Al4Co2O9 (P-3c1, no. 165); r²SCAN; heat of formation: -2.62 eV per atom
ReNb2Ta (Fm-3m, no. 225); r²SCAN; atomic volume: 16.9 Å³/atom
Y3O4F (C2/c); r²SCAN; bulk modulus K: 110 GPa
GaS (gallium(II) sulfide) (R-3m, no. 166); r2SCANh; heat of formation: -0.80 eV per atom [lab value: GaS (P63/mmc): formation enthalpy -209.2 kJ/mol (298.15 K)]
Mn2LaKO6 (Fm-3m, no. 225); HSE06, on the structure from r2SCAN+U, of the electrons alone, at long wavelengths; linear birefringence: 0.000; RI: 2.742
MnAl2O4 (manganese aluminate) (Pnma, no. 62); r2SCAN+U; mass density: 3.90 g/cm^3; ΔE vs. competing phases: 95 meV atom⁻¹ [lab value: MnAl2O4 (galaxite, Fd-3m): density 4.03 g/cm³ (given as specific gravity)]
K8Na6Cu30Au15 (P4/mmm); r²SCAN; heat of formation: -0.11 eV per atom
Ta2CP (P63/mmc, no. 194); r2SCAN, harmonic; r2SCAN frequency of the lowest optical mode at Γ (negative values denote imaginary frequencies): 90 1/cm; maximum Γ-point phonon frequency ω_max (r²SCAN, no non-analytic term correction): 629 1/cm; lowest cell-doubling phonon frequency (r2SCAN, negative if imaginary): 57 1/cm; wavenumber of the largest imaginary mode at the r²SCAN level (written as negative, 0 if absent): 0 1/cm; maximum phonon frequency (r2SCAN): 638 1/cm; average phonon frequency (r2SCAN): 305 1/cm
β-PbLi; r²SCAN; ⟨ε2^inter⟩ (λ = 800–2500 nm): 10.7; ⟨σ_abs⟩/V over the 700–1350 nm band for a small sphere in H₂O: 0.4 μm² per μm³; ⟨σ_abs⟩/V over the 400–700 nm band for a small sphere in H₂O: 6.4 μm² per μm³
CdAuAg3Ba (P-6m2, no. 187), spin-orbit: if heavy; the Boltzmann equation for a metal (r2SCAN, scaled by Ziman's formula, with PBEsol's spin-orbit correction); electrical resistivity due to phonon scattering at 77 K in the Ziman approximation, using r2SCAN with any correction for spin-orbit interaction: 4.71 uOhm cm
wurtzite-kesterite silver zinc tin sulfide; r2SCAN+rVV10; bulk modulus K: 64 GPa
marcasite-type iron diselenide (Pnnm, no. 58); HSE; calculated minimum vertical gap between the valence and conduction bands: 2.19 eV